DFT results

## calcium thiosilicate (P21/m)
r2SCAN results
electron effective mass: 0.64 electron masses

## Rh2AgCu3 (P4/mmm)
PET-OMat-S (machine-learned potential) results
remark: without LO-TO splitting
highest zone-center phonon: 244 cm⁻¹

## GaIn3AlN5 (R3m)
HISS results
theoretical smallest direct gap: 1.974 eV
hole mass (harmonic mean over directions): 0.488 m_e

## In3Ga2P5 (C2)
PBEsol results
formation energy: -0.27 eV per atom

## Ag8Li (P-3m1)
PBEsol results
volume: 16.5 Å³ per atom

## Hf3Zr3CoBi2 (P-62m)
PET-MAD-S 1.6 (machine-learned potential) results
volume: 21.7 Å³ per atom

## Ce2GeCl2 (P-3m1), at 6 GPa
rev-vdW-DF2 results
density of states within about 0.2 eV of the Fermi level: 2.588 states/eV per atom
spin polarisation near the Fermi level: 86.55 %
largest spin moment on one atom: 0.788 μB

## Zr7Ni6 (R-3m)
HSE06 results
formation energy: -0.26 eV per atom

## Ag2ZnSiS4 (I-4), -4.5% biaxial strain in the (001) plane
HSE06 results
lattice constant a: 5.456 Å
lattice constant c: 10.94 Å
density: 4.459 g/cm³
mean distance to the nearest neighbour: 2.250 Å
shortest distance from Zn to its first shell of neighbours: 2.341 Å
longest distance from Zn to its first shell of neighbours: 2.341 Å
experiment: unstrained Ag2ZnSiS4 (monoclinic, Pc): density = 4.366 g/cm³ (calculated from X-ray cell)

## AtIBr2 (Cmc21)
r²SCAN+D3(BJ) results
remark: doubtful
electron effective mass: 0.35 electron masses

## CaInSn (P63/mmc), at 2 GPa
PBEsol results
density of states within about 0.2 eV of the Fermi level: 0.342 states/eV per atom

## Cs2TlCrF6 (Fm-3m)
MS-B86bl results
largest spin moment on one atom: 2.871 μB

## strontium orthostannate (P42/ncm), +3.6% biaxial strain in the (001) plane
PET-OMAD-S (machine-learned potential) results
volume: 15.4 Å³ per atom

## Nb2VSiGe5 (C2)
PBEsol results
density of states within about 0.2 eV of the Fermi level: 0.468 states/eV per atom
shear modulus (Hill average): 120.1 GPa
Young's modulus (Hill average): 288.2 GPa
Poisson's ratio (Hill average): 0.200
longitudinal speed of sound in a polycrystal: 6.460 km/s
transverse speed of sound in a polycrystal: 3.957 km/s

## Hf3ZrO8 (P-4m2)
r2SCAN results
volume: 11.0 Å³ per atom

## NbWPtCu (Pmm2)
PET-OMat-S (machine-learned potential) results
lowest optical phonon at the zone centre (negative if imaginary): 56.59 cm⁻¹

## Fe4Ir3Ni (I4/mmm)
r2SCAN results
remark: not the ground state
density of states within about 0.2 eV of the Fermi level: 1.126 states/eV per atom
spin polarisation near the Fermi level: 1.05 %
largest spin moment on one atom: 2.847 μB

## Hf5S6Te4 (P3m1), +2.25% biaxial strain in the (0001) plane, other dimensions held
mBEEF results
theoretical smallest direct gap: 0.407 eV

## Zr2CrMnCo2 (Cmcm), -1.5% biaxial strain in the (100) plane
PBEsol results
remark: doubtful
magnetic moment: 0.17 μB per atom

## BaLa4Y4 (I4/mmm)
r2SCAN results
volume: 37.1 Å³ per atom

## HfZrO4 (Cmmm)
DD-RSH-CAM results
theoretical smallest direct gap: 6.415 eV

## HfSn2Se6, sheet
PBEsol results
theoretical band gap: 0.25 eV

## Ca2RhO4 (I4/mmm)
HLE17 results
density of states within about 0.2 eV of the Fermi level: 0.344 states/eV per atom
spin polarisation near the Fermi level: -92.56 %
largest spin moment on one atom: 0.686 μB

## TiFe6Ge4Si2 (P6/mmm)
r2SCAN results
remark: doubtful: this method may have relaxed the cell to another structure than the given one
density of states within about 0.4 eV of the Fermi level: 0.541 states/eV per atom
largest spin moment on one atom: 2.333 μB